First-principles data

When GeSiC2 (R3m) is calculated with PET-OMat-S (machine-learned potential), the enthalpy of formation is 0.1 eV per atom.

We ran HSE on ordered PbS$_{0.25}$Se$_{0.75}$ (I4/mmm) (remark: doubtful: it includes the strain energy of another functional's geometry) and found that its relative energy E$_{rel}$ (reference: Pmm2 ordering) is 0.221 meV/atom.